Calculated properties

Task: estimate the r²SCAN+D3(BJ) result for an isolated sheet of HfSnS<sub>2</sub>Te<sub>2</sub> (P2/m, no. 10) (2-layer slab) (remark: doubtful).
Answer: electron work function 5.44 eV

Task: estimate the DFT-PBEsol result for a (001) slab of Ti<sub>3</sub>V<sub>2</sub>N<sub>4</sub> (C2/m, no. 12) (12.4-Å-thick slab).
Answer: electron work function 3.82 eV

Task: estimate the r²SCAN+SOC result for the (100) surface of LaBi3 (I4/mmm) (7.1 Å film).
Answer: electron work function 3.71 eV

Task: estimate the DFT-HSE06 result for a (111) slab of RhNi<sub>3</sub> (Pm-3m, no. 221) (4.1-Å-thick slab) (remark: doubtful: the run may have ended in a false, metastable or unconverged electronic or spin state).
Answer: electron work function 4.35 eV

Q: What does HISS give for a (10-11) slab of Cr<sub>2</sub>Mn (P-3m1, no. 164) (9.9-Å-thick slab)?
A: The electron work function is 3.52 eV.

Task: estimate the DFT-PBEsol result for the (101) surface of YCu4Al2 (I4/mmm) (7.9 Å film).
Answer: electron work function 4.79 eV

Task: estimate the DFT-HSE06 result for a (100) slab of Ag<sub>2</sub>CuSbTe<sub>4</sub> (I-42m, no. 121) (6.2-Å-thick slab).
Answer: electron work function 5.24 eV

Task: estimate the DFT-PBEsol result for a (11-20) slab of RuIrNi<sub>2</sub>Al<sub>4</sub> (R-3m, no. 166) (10.4-Å-thick slab).
Answer: electron work function 4.93 eV

Task: estimate the HSEsol result for the (001) surface of SiSn (I213) (14.3 Å film, hydrogen-capped).
Answer: electron work function 4.38 eV

Q: What does r²SCAN+D3(BJ) give for the (110) surface of ScAgCuIn (F-43m) (11.5 Å film)?
A: The electron work function is 4.18 eV.

Q: What does r²SCAN+D3(BJ) give for a (110) slab of rock-salt ScSe (3.8-Å-thick slab)?
A: The electron work function is 3.13 eV.

Q: What does rMS-RPBEl give for a thin (001)-oriented layer of La<sub>8</sub>PdSn<sub>2</sub> (thickness t ≈ 13 Å (ordered-cell indices), Lu substitution at the outermost La sites)?
A: The electron work function is 3.05 eV.

Q: What does DFT-PBEsol give for a (100) slab of V<sub>3</sub>Ru<sub>5</sub> (Pbam, no. 55) (5.2-Å-thick slab)?
A: The electron work function is 4.43 eV.

Task: estimate the SOGGA result for the (001) surface of Zr2In (C2/m) (6.9 Å film).
Answer: electron work function 3.64 eV

Q: What does LDA+SOC give for a (010) slab of NbW (Cmmm, no. 65) (6.8-Å-thick slab)?
A: The electron work function is 4.91 eV.

Task: estimate the DFT-PBEsol result for a (100) slab of SrMgAu<sub>5</sub> (I-4m2, no. 119) (7.1-Å-thick slab) (remark: doubtful).
Answer: electron work function 4.46 eV

Q: What does DFT-PBEsol give for a thin (11-20)-oriented layer of La<sub>3</sub>ZnN (thickness t ≈ 11 Å (ordered-cell indices), Nd substitution at the outermost La sites)?
A: The electron work function is 2.34 eV.

Task: estimate the DFT-PBEsol result for a thin (11-20)-oriented layer of CaLa<sub>2</sub>Ir (around 8 Å in thickness, indices relative to the ordered structure's axes).
Answer: electron work function 2.91 eV

In the lab, MoSi2 (I4/mmm) shows a work function of 4.73 eV.
Task: estimate the HISS result for a (001) slab of MoSi<sub>2</sub> (Pnma, no. 62) (4.2-Å-thick slab).
Answer: electron work function 3.87 eV

Q: What does mBEEF give for a (010) slab of NbCoP (Pnma, no. 62) (7.1-Å-thick slab)?
A: The electron work function is 4.40 eV.

Task: estimate the DFT-PBEsol result for a thin (100)-oriented layer of LaZn<sub>2</sub>GaAl (~10 Å slab cut parallel to the {100} planes of the tetragonal parent structure).
Answer: electron work function 3.90 eV

Q: What does rev-vdW-DF2 give for a (110) slab of ScTiIrNi (F-43m, no. 216) (4.4-Å-thick slab)?
A: The electron work function is 3.82 eV.

Task: estimate the HISS result for the (110) surface of TaCu2Al (P4mm) (6.0 Å film).
Answer: electron work function 4.35 eV

Task: estimate the DFT-PBEsol result for a (0001) slab of Sc<sub>4</sub>Ir<sub>2</sub>Rh (R-3m, no. 166) (7.3-Å-thick slab).
Answer: electron work function 2.81 eV